DFT (r2SCAN) run on G-phase Pd16Zr6Si7 finished: density = 9.03 g/cm³, energy above competing phases = 49 meV/atom, cohesive energy = 5.40 eV/atom, states at Fermi level = 0.45 per eV per atom
r²SCAN+D4 run on α-bismuth oxide [P21/c] finished: density = 9.44 g/cm³, energy above competing phases = -48 meV/atom; vs experiment: density 9.37 g/cm³ (α (bismite), calculated from unit cell, X-ray density)
DFT (r2SCAN) run on AgInSiS4 [I-4] finished: density = 3.72 g/cm³, energy above competing phases = 2 meV/atom, cohesive energy = 3.77 eV/atom
DFT (r2SCAN) run on MgInAlO4 [P4122] finished: density = 5.06 g/cm³, energy above competing phases = 25 meV/atom, cohesive energy = 5.41 eV/atom
r²SCAN+rVV10 run on Nd3As4Se3 [Pm] finished: density = 6.79 g/cm³, states at Fermi level = 0.15 per eV per atom
hybrid DFT (HSE06) run on Ta3TbO9 [C2/m] finished: density = 7.85 g/cm³, energy above competing phases = 47 meV/atom
r²SCAN+rVV10 run on Lu2BaTe4 [R-3m] finished: density = 6.71 g/cm³, energy above competing phases = 137 meV/atom, cohesive energy = 4.68 eV/atom
DFT (r2SCAN) run on Hf7Ca2O16 [R-3] finished: density = 8.64 g/cm³, energy above competing phases = 3 meV/atom, cohesive energy = 7.51 eV/atom; vs experiment: density 8.346 g/cm³ (powder)
r²SCAN+rVV10 run on In3BiTe4 [Pm-3m] finished: density = 7.12 g/cm³, energy above competing phases = 70 meV/atom, cohesive energy = 2.86 eV/atom, states at Fermi level = 0.65 per eV per atom
r²SCAN+rVV10 run on HfCr2O8 [P-3m1] finished: density = 4.54 g/cm³, energy above competing phases = -16 meV/atom, cohesive energy = 5.67 eV/atom
DFT (r2SCAN) run on Ta3Ni7Sb2 [P-4m2] finished: density = 10.71 g/cm³, energy above competing phases = 174 meV/atom, cohesive energy = 5.28 eV/atom, states at Fermi level = 0.59 per eV per atom
DFT (r2SCAN) run on SrPbAl4O14B4 [P-1] finished: density = 3.77 g/cm³, cohesive energy = 6.31 eV/atom
r²SCAN+rVV10 run on Bi2MgO6 [P-31m] finished: density = 7.27 g/cm³, energy above competing phases = 206 meV/atom, cohesive energy = 3.93 eV/atom
DFT (r2SCAN) run on Pt2CoSc3 [Cmmm] finished: density = 9.45 g/cm³, energy above competing phases = 2 meV/atom, cohesive energy = 5.70 eV/atom, states at Fermi level = 0.42 per eV per atom
DFT (r2SCAN) run on VGaNa4N4 [C2] finished: density = 3.31 g/cm³, cohesive energy = 3.64 eV/atom
r²SCAN+U run on Sr39LaCu15HgO64 [Cm] finished: density = 5.57 g/cm³
DFT (r2SCAN) run on Fe5Ge [P-3m1] finished: density = 8.14 g/cm³, energy above competing phases = 7 meV/atom, cohesive energy = 4.59 eV/atom, states at Fermi level = 0.59 per eV per atom
DFT (PBEsol) run on MgZn2Te3O12 [P4/m] finished: density = 4.81 g/cm³, energy above competing phases = 65 meV/atom
DFT (r2SCAN) run on Sc12K2Ge3PS11 [P1] finished: density = 3.27 g/cm³, energy above competing phases = 18 meV/atom, cohesive energy = 5.21 eV/atom, states at Fermi level = 0.12 per eV per atom
r²SCAN+rVV10 run on AlSr3HO4 [I4/mcm] finished: density = 4.70 g/cm³, energy above competing phases = -34 meV/atom, cohesive energy = 5.41 eV/atom
DFT (r2SCAN) run on Ta6Zr3CsN12 [P-31m] finished: density = 8.53 g/cm³, energy above competing phases = 262 meV/atom, cohesive energy = 6.77 eV/atom, states at Fermi level = 0.44 per eV per atom
DFT (r2SCAN) run on Sc2Sr2BaLi2O5Te2 [I4/mmm] finished: density = 4.91 g/cm³, cohesive energy = 5.35 eV/atom
r²SCAN+rVV10 run on W2Te2SeS [P21/c] finished: density = 8.98 g/cm³, energy above competing phases = 32 meV/atom, cohesive energy = 5.00 eV/atom
DFT (r2SCAN) run on OsSeS [R3] finished: density = 10.20 g/cm³, energy above competing phases = 20 meV/atom, cohesive energy = 4.87 eV/atom
DFT (r2SCAN) run on Ta2CaO4 [Pmm2] finished: density = 8.84 g/cm³, energy above competing phases = 41 meV/atom, cohesive energy = 7.06 eV/atom
HSEsol run on Cd15AlGe15BiAs32 [P1] finished: density = 5.61 g/cm³, energy above competing phases = 34 meV/atom
DFT (r2SCAN) run on Mn3Co4Si [I4/mmm] finished: density = 7.97 g/cm³, energy above competing phases = 39 meV/atom, cohesive energy = 4.44 eV/atom, states at Fermi level = 0.54 per eV per atom
DFT (r2SCAN) run on Hf9Si8N16 [P-31m] finished: density = 8.28 g/cm³, energy above competing phases = 126 meV/atom, cohesive energy = 6.59 eV/atom, states at Fermi level = 0.07 per eV per atom
hybrid DFT (HSE06) run on Ti15Sr16PoO48 [P-1] finished: density = 5.33 g/cm³
DFT (r2SCAN) run on Al6Pt3Ni [P-3m1] finished: density = 8.68 g/cm³, energy above competing phases = 18 meV/atom, cohesive energy = 5.28 eV/atom, states at Fermi level = 0.16 per eV per atom
vdW-DF3-opt2 run on TiNb2S6 [P63/mcm] finished: density = 4.22 g/cm³, energy above competing phases = 82 meV/atom, states at Fermi level = 1.04 per eV per atom
r²SCAN+U run on NiTi11O24 [C2/m] finished: density = 4.34 g/cm³, energy above competing phases = 40 meV/atom